1. InP(110) + 5.4 Br/nm² (adsorbed on the bare surface), 1.47 nm² cell: r2SCAN+rVV10 (remark: a rebuilt layer, which a real surface needn't reach) number of broken back bonds in the cell 6
2. Si–O bond cleavage by aqueous F⁻ in the low-k organosilicate cluster model Si(CH3)(OH)2-OSiH3, 6 further explicit waters, etchant at 1 mol/L, associative path: PBE0-D3(BJ)/SMD//B3LYP-D4 (remark: this method missed its lab check) Gibbs energy of the reactant complex relative to the separated reactants (25 °C) -2.0 kJ/mol, Gibbs energy of the first transition state relative to the separated reactants (Si-F forms, 25 °C) 41.4 kJ/mol, Gibbs energy of the intermediate relative to the separated reactants (adduct, 25 °C) 39.7 kJ/mol, Gibbs energy of the second transition state relative to the separated reactants (Si-O breaks, 25 °C) 58.9 kJ/mol, Gibbs energy of the product complex relative to the separated reactants (25 °C) 13.0 kJ/mol
3. a shorted capacitor of wurtzite Al0.67Sc0.33N (0001) between Ti-ended TiN(111) electrodes, 8 cation planes thick, ordered alloy with zigzag chains of the rarer cation, rock-salt TiN strained to fit the film, abrupt single-domain model, with W in place of the metal of the electrode's first plane at its top interface: r2SCAN+rVV10 (remark: not checked against measurements; the electrode is strained by up to 5.6%; an electrode reconstructed) difference between the polarities in the two interfaces' mean electron barrier (polarized up minus down) -0.16 eV, energy difference between the polarities (polarized up minus down) -1.03 J/m², voltage on the top electrode that makes both polarities equally stable (to first order) 0.45 V
4. reaction Rh(EtCp)(CO)2* → Rh(CO)2* + (EtCp)* on Rh(111) precovered with 7.6 CO per nm², 1.57 nm² cell: harmonic transition-state theory on optB88-vdW//rev-vdW-DF2 (remark: the same calculation in rev-vdW-DF2 missed its lab check on clean surfaces' barriers; only an estimate, as no saddle converged; may be too fast, as any rise to the separated fragments isn't counted) log10 of the forward rate constant in s⁻¹ (200 °C) -14.6, log10 of the forward rate constant in s⁻¹ (300 °C) -9.4, log10 of the forward rate constant in s⁻¹ (400 °C) -5.7
5. aluminum nitride (AlN), Se dopant on a N site, charge 0, spin 1/2, about Cs symmetry, nucleus: N with 4 Al at 1.86 to 1.90 Å, 1.88 Å from the atom with the most spin, mean of 2 alike: PBEsol on HSE06 geometries isotropic ¹⁴N hyperfine coupling a 34.8 MHz, axial ¹⁴N hyperfine coupling b (A∥ = a + 2b) 1.75 MHz, quadrupole coupling eQVzz/h of ¹⁴N -0.65 MHz, net spin on the atom (in its Voronoi cell) 0.050 electrons
6. amorphous phase of In-Ga-Zn-O with 5:1:3 cation stoichiometry, O atom (bonded to 3 In; 2.92 Å from the defect) at an O vacancy (charge +2; the missing O was bonded to 3 In and 1 Zn; nearest metals Zn at 2.1 Å, In at 2.5 Å, In at 2.6 Å, In at 2.8 Å and Zn at 3.1 Å): LAK on r2SCAN geometries (remark: such values missed their lab check; a learned potential made the glass; includes a lasting rearrangement of the glass) quadrupole coupling C_Q of ¹⁷O 4.25 MHz
7. SiH2Cl2* → SiHCl2* + H* on Ni/Si-terminated NiSi(111) with 1.7 preadsorbed CH2CHCH2 per nm², 1.16 nm² cell: r2SCAN+rVV10//rev-vdW-DF2 (remark: not checked against measurements) reaction energy (each species adsorbed separately) -1.48 eV
8. periodic (111) heterostructure of alternating B1-phase MgO and CaO layers, 3 and 1 cation planes in turn, stress-free, space group R-3m: r2SCAN+rVV10 (remark: not checked against measurements) effective coordination number of Ca 6, largest displacement of Ca from its ideal site 0.00 Å, largest displacement of O from its ideal site 0.20 Å